DFT results

## amorphous Al2O3 on bixbyite In2O3(001), O atom (bonded to 2 Al at 1.77 to 1.79 Å and 2 In at 2.23 to 2.46 Å; 4.4 Å from the defect's centre; at the interface) at an O vacancy (charge +2; 1.2 Å into the amorphous Al2O3 from the interface) in a stack
r2SCAN ΔSCF on HSE06 geometries results
remark: atoms' shifts narrowly missed their lab check; one small model of the interface; not converged with the cell's size
core-level O 1s binding-energy shift (relative to the mean line inside the bixbyite In2O3 without the defect): 1.55 eV

## CH3C(O)NCH2 adsorbed on Rh(111)
optB88-vdW//rev-vdW-DF2 results
remark: the same calculation in rev-vdW-DF2 missed its lab check on binding energies
harmonic-oscillator adsorption free energy at 10 Pa, 200 °C: -0.94 eV
harmonic-oscillator adsorption free energy at 10 Pa, 300 °C: -0.64 eV
harmonic-oscillator adsorption free energy at 10 Pa, 400 °C: -0.34 eV

## AsEt3 adsorbed on hydroxylated α-Al2O3(0001), with 15.3 bridging OH per nm², non-dissociative adsorption, θ = 0.73 nm⁻²
rev-vdW-DF2//r2SCAN+rVV10 results
remark: not checked against measurements
adsorption energy E_ads (negative = exothermic): -0.64 eV

## 4H-SiC (P6₃mc), pair made of a F-on-C substitution and a C-on-Si antisite, 4H polytype, charge 0, Cs symmetry, local vibrational mode: the only one, mostly of atoms other than the defect's C and F, in a phonon gap
HSE06 at r2SCAN's lattice results
remark: its lab check passed, but had no case like this
mode frequency (harmonic): 692 1/cm

## amorphous In-Zn oxide (In:Zn = 1:3), Zn atom (bonded to 4 O; 3.45 Å from the defect) at interstitial H (charge -1; as a hydroxyl; nearest metals Zn at 2.4 Å, Zn at 2.4 Å, In at 2.5 Å, In at 2.6 Å and Zn at 3.4 Å)
HSE06 on r2SCAN geometries results
remark: such values missed their lab check; a learned potential made the glass; it may ionize in a larger cell; metals trap two of the electrons, and in HSE06 such forms are almost never as stable as charge +1
⁶⁷Zn quadrupolar coupling constant C_Q: 18.1 MHz

## an O vacancy near the interface of amorphous ZrO2 on amorphous Al2O3, 4.2 Å into the amorphous Al2O3 from interface 2, at a site bonded to 3 Al, Fermi level at the VBM of amorphous ZrO2, against O2 molecules
HSE results
remark: one site in one model; not checked against measurements
defect formation energy in charge state +1: 2.85 eV
defect formation energy in charge state 0: 6.25 eV

## gas-phase reaction cyclo[C(CH2CH3)CH2CH2CH2CH2CH] → cyclo[C(CH2CH3)CHCH2CH2CHCH] + H2
RPBE//PBE0-D3(BJ) results
remark: the same calculation in ωB97M-V missed its lab check on main-group barriers
activation enthalpy of an individual reaction step at 298 K: 223.5 kJ mol⁻¹

## Cu₂O(100) with 5.6×10¹⁴ cm⁻² bridging OH (copper native oxide model), reaction C3H9Si* + H2O → C3H10OSi + H* at a full inhibitor layer of (dimethylamino)trimethylsilane (bound by SiMe3(NMe2) + H* → SiC3H9* + C2H7N; 2.8 per nm²), A = 1.43 nm², P = 10 Pa
transition-state theory on rev-vdW-DF2//r2SCAN+rVV10 results
remark: r2SCAN+rVV10 missed its lab check on layers' densities and losses; with estimated vibrations
log10 of the net turnover frequency in s⁻¹ at 150 °C, neglecting competing reactions: -11.6
log10 of the net turnover frequency in s⁻¹ at 250 °C, neglecting competing reactions: -8.7
log10 of the net turnover frequency in s⁻¹ at 350 °C, neglecting competing reactions: -6.8
log10 of the net turnover frequency in s⁻¹ at 450 °C, neglecting competing reactions: -5.4